Simulation summary

| compound | symmetry | system | method | remark | heat of formation [eV/atom] | experiment |
|---|---|---|---|---|---|---|
| Fe6Zn2BN | P4/mmm | - | MACE-MPA-0 (machine-learned potential) | - | -0.06 | - |
| ScGe2SbSe5 | P3m1 | - | DFT (LDA) | doubtful: it includes the strain energy of another functional's geometry | -0.63 | - |
| CeIrSi3 | I4mm | - | MACE-MPA-0 (machine-learned potential) | - | -0.84 | - |
| SrMnO3 | I4/mcm | - | DFT-PBEsol | - | -2.39 | - |
| AlB4N3As2 | Cm | - | PET-OMAD-S+D3(BJ) (machine-learned potential) | - | -0.31 | - |
| Al3Ge2 | P4/mbm | - | DFT (r2SCAN) | - | 0.25 | - |
| AlScInN3 | C2/m | C2 site ordering, fraction of unlike pairs = 57% | DFT-PBE | doubtful: it includes the strain energy of another functional's geometry | -0.82 | - |
| Mg2SbSe2 | P63/mmc | - | DFT (LDA) | doubtful: it includes the strain energy of another functional's geometry | -0.44 | - |
| K2MnSn2O6 | C2221 | - | PBE+U | - | -1.93 | - |
| Ir2Co3Si10 | R-3m | - | PET-OMat-S (machine-learned potential) | - | -0.45 | - |
| PtAuPd2Zn4 | Pmmm | - | PET-OMat-S (machine-learned potential) | - | -0.48 | - |
| L10 FePd | - | - | DFT-PBE | - | -0.06 | - |
| Fe3Mn5Pt8 | Amm2 | - | DFT (r2SCAN) | not the ground state; doubtful: it includes the strain energy of another functional's geometry | -0.50 | - |
| SnGeO4 | Cmmm | - | DFT-PBEsol | - | -1.68 | - |
| Cd2Br3I | P-6m2 | - | DFT (LDA) | - | -0.82 | - |
| Li2TaNbO6 | P4/m | - | DFT (r2SCAN) | - | -2.76 | - |
| Cu3Fe | Fm-3m | - | DFT-PBE | - | 0.17 | - |
| TaNbCo6 | P-6m2 | - | DFT (r2SCAN) | - | -0.04 | - |
| PtCo2NiSi8 | R3m | - | DFT-PBE | - | -0.43 | - |
| Ni3Cu3Sn2 | R-3m | - | DFT-PBEsol | doubtful: it includes the strain energy of another functional's geometry | -0.08 | - |
| TaMoN2 | P-6m2 | - | DFT (LDA) | doubtful: it includes the strain energy of another functional's geometry | -1.14 | - |
| BaVSe3 | P63/mmc | spins ferromagnetic | DFT (r2SCAN) | doubtful: it includes the strain energy of another functional's geometry | -1.42 | - |
| K2H2OS | Pm | - | DFT-PBEsol | - | -1.06 | - |
| Fe2CoNi | Amm2 | - | MACE-MPA-0 (machine-learned potential) | doubtful: it relaxed to a cell whose proportions differ from the given one's by over 8% | 0.00 | - |
| Al4HfC4 | P-3m1 | - | rev-vdW-DF2 | doubtful: it includes the strain energy of another functional's geometry | -0.38 | - |
| Nb2Te3Se | - | nanosheet | DFT (r2SCAN) | doubtful: it includes the strain energy of another functional's geometry | -0.58 | - |
| CaSnBi2 | P4/mmm | - | LAK | doubtful: it includes the strain energy of another functional's geometry | -0.18 | - |
| CdZnGa4O8 | F-43m | - | DFT-PBE | doubtful: it includes the strain energy of another functional's geometry | -1.68 | - |
| NaCl | P63/mmc | - | DFT-PBE | - | -1.77 | NaCl (phase not stated): formation enthalpy -411 kJ/mol (standard enthalpy) |
| Pb2ScTaO6 | P4/mmm | - | SevenNet-0 (machine-learned potential) | - | -2.36 | - |
| Y2Sc2GaN5 | R3m | - | DFT-PBE | doubtful: it includes the strain energy of another functional's geometry | -1.39 | - |
| TaZr2GeO8 | P-4m2 | - | MACE-MPA-0 (machine-learned potential) | - | -2.81 | - |